Calculated properties

[a learned potential (on structures that it relaxed and DFT didn't)] LiBF4 (space group I41/amd), ion: Li, by: vacancy, directions: 1: E_m for Li vacancy migration (ML potential) = 0.02 eV